First-principles data

BiAsO3 (P41, no. 76), temperature: 300
functional: Boltzmann equation in PET-MAD, on a structure that the potential relaxed and DFT didn't
relative coherence contribution to the lattice thermal conductivity at 300 K (BTE, machine-learned potential): 31.47 %
relative contribution of four-phonon processes to the scattering of heat-carrying modes at 300 K, from the Boltzmann transport equation with a machine-learned potential: 15.6 %
phonon mean free path at 50% cumulative lattice thermal conductivity at 300 K (BTE, machine-learning potential): 6.9 nm
a-axis lattice thermal conductivity at 300 K (BTE, machine-learned potential): 1.17 W/(m K)
κ_lat along the b axis at 300 K from the phonon Boltzmann equation with a machine-learned potential: 1.17 W/(m K)
c-axis lattice thermal conductivity at 300 K from the Boltzmann transport equation with a machine-learned potential: 1.12 W/(m K)

Y2Hf2PO2N2Cl (P-3m1, no. 164), temperature: 300
functional: Boltzmann equation in PET-MAD, on a structure that the potential relaxed and DFT didn't
relative coherence contribution to the lattice thermal conductivity at 300 K (BTE, machine-learned potential): 1.93 %
relative contribution of four-phonon processes to the scattering of heat-carrying modes at 300 K, from the Boltzmann transport equation with a machine-learned potential: 6.9 %
phonon mean free path at 50% cumulative lattice thermal conductivity at 300 K (BTE, machine-learning potential): 23.1 nm
a-axis lattice thermal conductivity at 300 K (BTE, machine-learned potential): 8.53 W/(m K)
κ_lat along the b axis at 300 K from the phonon Boltzmann equation with a machine-learned potential: 8.53 W/(m K)
c-axis lattice thermal conductivity at 300 K from the Boltzmann transport equation with a machine-learned potential: 1.79 W/(m K)

K2Ba4Sn7Sb2O24 (P-1), temperature: 300
functional: Boltzmann equation in PET-MAD, on a structure that the potential relaxed and DFT didn't
relative coherence contribution to the lattice thermal conductivity at 300 K (BTE, machine-learned potential): 8.99 %
relative contribution of four-phonon processes to the scattering of heat-carrying modes at 300 K, from the Boltzmann transport equation with a machine-learned potential: 3.5 %
phonon mean free path at 50% cumulative lattice thermal conductivity at 300 K (BTE, machine-learning potential): 31.3 nm
a-axis lattice thermal conductivity at 300 K (BTE, machine-learned potential): 1.85 W/(m K)
κ_lat along the b axis at 300 K from the phonon Boltzmann equation with a machine-learned potential: 3.41 W/(m K)
c-axis lattice thermal conductivity at 300 K from the Boltzmann transport equation with a machine-learned potential: 4.81 W/(m K)

NiPd4O5 (C2/c, no. 15), temperature: 300
functional: Boltzmann equation in PET-OMat, on a structure that the potential relaxed and DFT didn't
relative coherence contribution to the lattice thermal conductivity at 300 K (BTE, machine-learned potential): 1.27 %
relative contribution of four-phonon processes to the scattering of heat-carrying modes at 300 K, from the Boltzmann transport equation with a machine-learned potential: 11.5 %
phonon mean free path at 50% cumulative lattice thermal conductivity at 300 K (BTE, machine-learning potential): 153.6 nm
a-axis lattice thermal conductivity at 300 K (BTE, machine-learned potential): 40.52 W/(m K)
κ_lat along the b axis at 300 K from the phonon Boltzmann equation with a machine-learned potential: 38.05 W/(m K)
c-axis lattice thermal conductivity at 300 K from the Boltzmann transport equation with a machine-learned potential: 39.82 W/(m K)

Li2HgSiTe4 (I-42m, no. 121), temperature: 300
functional: Boltzmann equation in PET-MAD, on a structure that the potential relaxed and DFT didn't
relative coherence contribution to the lattice thermal conductivity at 300 K (BTE, machine-learned potential): 2.93 %
relative contribution of four-phonon processes to the scattering of heat-carrying modes at 300 K, from the Boltzmann transport equation with a machine-learned potential: 16.6 %
phonon mean free path at 50% cumulative lattice thermal conductivity at 300 K (BTE, machine-learning potential): 66.5 nm
a-axis lattice thermal conductivity at 300 K (BTE, machine-learned potential): 2.37 W/(m K)
κ_lat along the b axis at 300 K from the phonon Boltzmann equation with a machine-learned potential: 2.37 W/(m K)
c-axis lattice thermal conductivity at 300 K from the Boltzmann transport equation with a machine-learned potential: 1.78 W/(m K)

CsInSb2As2 (C2221), temperature: 300
functional: Boltzmann equation in PET-MAD, on a structure that the potential relaxed and DFT didn't
relative coherence contribution to the lattice thermal conductivity at 300 K (BTE, machine-learned potential): 7.07 %
relative contribution of four-phonon processes to the scattering of heat-carrying modes at 300 K, from the Boltzmann transport equation with a machine-learned potential: 14.9 %
phonon mean free path at 50% cumulative lattice thermal conductivity at 300 K (BTE, machine-learning potential): 14.0 nm
a-axis lattice thermal conductivity at 300 K (BTE, machine-learned potential): 1.28 W/(m K)
κ_lat along the b axis at 300 K from the phonon Boltzmann equation with a machine-learned potential: 0.79 W/(m K)
c-axis lattice thermal conductivity at 300 K from the Boltzmann transport equation with a machine-learned potential: 0.24 W/(m K)

ThSbNSe2 (P21/m), temperature: 300
functional: Boltzmann equation in PET-MAD, on a structure that the potential relaxed and DFT didn't
relative coherence contribution to the lattice thermal conductivity at 300 K (BTE, machine-learned potential): 4.62 %
relative contribution of four-phonon processes to the scattering of heat-carrying modes at 300 K, from the Boltzmann transport equation with a machine-learned potential: 8.4 %
phonon mean free path at 50% cumulative lattice thermal conductivity at 300 K (BTE, machine-learning potential): 7.9 nm
a-axis lattice thermal conductivity at 300 K (BTE, machine-learned potential): 4.34 W/(m K)
κ_lat along the b axis at 300 K from the phonon Boltzmann equation with a machine-learned potential: 5.65 W/(m K)
c-axis lattice thermal conductivity at 300 K from the Boltzmann transport equation with a machine-learned potential: 0.56 W/(m K)

CsSb (P212121, no. 19), temperature: 300
functional: Boltzmann equation in PET-MAD, on a structure that the potential relaxed and DFT didn't
relative coherence contribution to the lattice thermal conductivity at 300 K (BTE, machine-learned potential): 28.00 %
relative contribution of four-phonon processes to the scattering of heat-carrying modes at 300 K, from the Boltzmann transport equation with a machine-learned potential: 15.0 %
phonon mean free path at 50% cumulative lattice thermal conductivity at 300 K (BTE, machine-learning potential): 5.8 nm
a-axis lattice thermal conductivity at 300 K (BTE, machine-learned potential): 0.17 W/(m K)
κ_lat along the b axis at 300 K from the phonon Boltzmann equation with a machine-learned potential: 0.37 W/(m K)
c-axis lattice thermal conductivity at 300 K from the Boltzmann transport equation with a machine-learned potential: 0.22 W/(m K)